r2SCAN+rVV10 run on tetragonal (P42/nmc) ZrO2 with Gd on 6.25% of the cation sites and Ta on 6.25% of the cation sites, stress-free, one quasi-random Zr28Gd2Ta2O64 cell (remark: this method missed its lab check) finished: energy relative to the polar orthorhombic Pca2_1 phase = 14.1 meV per formula unit
HSE06 on r2SCAN+rVV10 geometries run on monoclinic (P21/c) ZrO2 with Ca on 3.12% of the cation sites and Ta on 6.25% of the cation sites, stress-free, one quasi-random Zr29Ta2CaO64 cell (remark: not checked against measurements) finished: energy relative to the polar orthorhombic Pca2_1 phase = -58.9 meV per formula unit
r2SCAN+rVV10 run on nonpolar orthorhombic Pbcn HfO₂ co-doped with 6.25 cat.% Gd and 6.25 cat.% Sc and charge-compensated by vacancies on 3.12% of the oxygen sites, fully relaxed, single Hf₂₈Gd₂Sc₂O₆₂ SQS (remark: not checked against measurements) finished: energy relative to the polar orthorhombic Pca2_1 phase = 103.1 meV per formula unit
r2SCAN+rVV10 run on monoclinic P21/c phase of Hf₀.₅Zr₀.₅O₂ with 3.12 cat.% Ca, a compensating O-vacancy site fraction of 1.56% and an uncompensated one of 1.56%, fully relaxed, single Zr₁₆Hf₁₅CaO₆₂ SQS (remark: not checked against measurements) finished: energy relative to the polar orthorhombic Pca2_1 phase = -24.0 meV per formula unit
DFT (PBEsol) run on HfO₂ (Pbcn, No. 60) with Sn substituting on 6.25% of the cation sites plus uncompensated vacancies on 3.12% of the O sublattice, fully relaxed, single Hf₃₀Sn₂O₆₂ SQS (remark: not checked against measurements) finished: energy relative to the polar orthorhombic Pca2_1 phase = 68.0 meV per formula unit
DFT-LDA run on antipolar o-Hf₀.₅Zr₀.₅O₂ (Pbca) containing 6.25% Y and 6.25% Gd on a cation basis plus compensating V_O on 3.12% of the O sublattice, fully relaxed, single Hf₁₄Zr₁₄Y₂Gd₂O₆₂ SQS (remark: not checked against measurements) finished: energy relative to the polar orthorhombic Pca2_1 phase = -2.3 meV per formula unit
HSE06 on r2SCAN+rVV10 geometries run on Te:ZrO₂ in the antipolar Pbca phase, 6.25 cation% Te, fully relaxed, single Zr₃₀Te₂O₆₄ SQS (remark: not checked against measurements) finished: energy relative to the polar orthorhombic Pca2_1 phase = 3.4 meV per formula unit
DFT (r2SCAN) run on non-polar orthorhombic (Pbcn) HfO2 with Zn on 9.38% of the cation sites and compensating vacancies on 4.69% of the O sites, stress-free, one quasi-random Hf29Zn3O61 cell (remark: not checked against measurements) finished: energy relative to the polar orthorhombic Pca2_1 phase = 80.4 meV per formula unit
r2SCAN+rVV10 run on P21/c monoclinic phase of ZrO₂ with La dopants on 6.25% of cation sites and Nb co-dopants on 6.25%, fully relaxed, single Zr₂₈La₂Nb₂O₆₄ SQS (remark: not checked against measurements) finished: energy relative to the polar orthorhombic Pca2_1 phase = -14.9 meV per formula unit
DFT-LDA run on P21/c ZrO₂ co-doped with 3.12% Gd on the cation sublattice and 1.56% F on the anion sublattice, fully relaxed, single Zr₃₁GdO₆₃F SQS (remark: not checked against measurements) finished: energy relative to the polar orthorhombic Pca2_1 phase = -35.1 meV per formula unit
DFT (PBEsol) run on m-HfO₂ (space group P21/c) with substitutional La at 6.25% and Gd at 6.25% of cation sites plus charge-compensating vacancies at 3.12% of O sites, fully relaxed, single Hf₂₈La₂Gd₂O₆₂ SQS (remark: not checked against measurements) finished: energy relative to the polar orthorhombic Pca2_1 phase = -22.2 meV per formula unit
HSE06 on r2SCAN+rVV10 geometries run on non-polar orthorhombic (Pbcn) HfO2 with Al on 12.5% of the cation sites, Ge on 6.25% of the cation sites and compensating vacancies on 3.12% of the O sites, stress-free, one quasi-random Hf26Al4Ge2O62 cell (remark: not checked against measurements; the polar phase is strongly distorted) finished: energy relative to the polar orthorhombic Pca2_1 phase = -42.9 meV per formula unit
DFT-LDA run on tetragonal P42/nmc Hf₀.₅Zr₀.₅O₂ with Te substituting 6.25% of the cations, fully relaxed, single Hf₁₅Zr₁₅Te₂O₆₄ SQS (remark: the same calculation in r2SCAN+rVV10 missed its lab check) finished: energy relative to the polar orthorhombic Pca2_1 phase = 54.2 meV per formula unit
r2SCAN+rVV10 run on beryllium-doped o-HfO₂ (Pbcn), dopant content 6.25% of cation sites, compensating oxygen-vacancy content 3.12% of oxygen sites, fully relaxed, single Hf₃₀Be₂O₆₂ SQS (remark: not checked against measurements) finished: energy relative to the polar orthorhombic Pca2_1 phase = 65.3 meV per formula unit
DFT-LDA run on P21/c monoclinic phase of ZrO₂ with Sc dopants on 12.5% of cation sites and Nb co-dopants on 12.5%, fully relaxed, single Zr₂₄Sc₄Nb₄O₆₄ SQS (remark: not checked against measurements) finished: energy relative to the polar orthorhombic Pca2_1 phase = -41.5 meV per formula unit
DFT (r2SCAN) run on Sn:HfO₂ in the antipolar Pbca phase, 6.25 cation% Sn, fully relaxed, single Hf₃₀Sn₂O₆₄ SQS (remark: not checked against measurements) finished: energy relative to the polar orthorhombic Pca2_1 phase = -14.0 meV per formula unit
DFT (PBEsol) run on charge-compensated Ba-doped tetragonal ZrO₂ (P42/nmc) with Ba on 6.25% of cation sites and vacancies on 3.12% of O sites, fully relaxed, single Zr₃₀Ba₂O₆₂ SQS (remark: the same calculation in r2SCAN+rVV10 missed its lab check; the tetragonal cell is distorted, and is tetragonal only on average) finished: energy relative to the polar orthorhombic Pca2_1 phase = -11.6 meV per formula unit
DFT (r2SCAN) run on P21/c monoclinic phase of Hf₀.₅Zr₀.₅O₂ with Cr dopants at 6.25% of cation sites and charge-neutralizing O vacancies at 1.56% of sites, fully relaxed, single Hf₁₅Zr₁₅Cr₂O₆₃ SQS (remark: not checked against measurements) finished: energy relative to the polar orthorhombic Pca2_1 phase = -52.7 meV per formula unit
DFT (PBEsol) run on monoclinic (P21/c) Hf0.5Zr0.5O2 with In on 12.5% of the cation sites and Ta on 12.5% of the cation sites, stress-free, one quasi-random Hf12Zr12In4Ta4O64 cell (remark: not checked against measurements) finished: energy relative to the polar orthorhombic Pca2_1 phase = -44.4 meV per formula unit
DFT (r2SCAN) run on antipolar orthorhombic Pbca Hf₀.₅Zr₀.₅O₂ with an indium cation fraction of 18.8% and a compensating oxygen-vacancy concentration of 4.69% of O sites, fully relaxed, single Hf₁₃Zr₁₃In₆O₆₁ SQS (remark: not checked against measurements; the polar phase is strongly distorted; a more distorted form of the stress-free polar phase is lower) finished: energy relative to the polar orthorhombic Pca2_1 phase = -21.8 meV per formula unit
DFT (r2SCAN) run on antipolar orthorhombic (Pbca) HfO2 with Sn on 3.12% of the cation sites, stress-free, one quasi-random Hf31SnO64 cell (remark: not checked against measurements) finished: energy relative to the polar orthorhombic Pca2_1 phase = -15.1 meV per formula unit
HSE06 on r2SCAN+rVV10 geometries run on antipolar orthorhombic Pbca HfO₂ with a beryllium cation fraction of 3.12% and a compensating oxygen-vacancy concentration of 1.56% of O sites, fully relaxed, single Hf₃₁BeO₆₃ SQS (remark: not checked against measurements) finished: energy relative to the polar orthorhombic Pca2_1 phase = -4.3 meV per formula unit
DFT (r2SCAN) run on antipolar orthorhombic (Pbca) HfO2 with Y on 6.25% of the cation sites, Sc on 6.25% of the cation sites and compensating vacancies on 3.12% of the O sites, stress-free, one quasi-random Hf28Y2Sc2O62 cell (remark: not checked against measurements) finished: energy relative to the polar orthorhombic Pca2_1 phase = -8.5 meV per formula unit
DFT (r2SCAN) run on non-polar orthorhombic (Pbcn) Hf0.5Zr0.5O2 with Pb on 3.12% of the cation sites and compensating vacancies on 1.56% of the O sites, stress-free, one quasi-random Zr16Hf15PbO63 cell (remark: not checked against measurements) finished: energy relative to the polar orthorhombic Pca2_1 phase = 54.5 meV per formula unit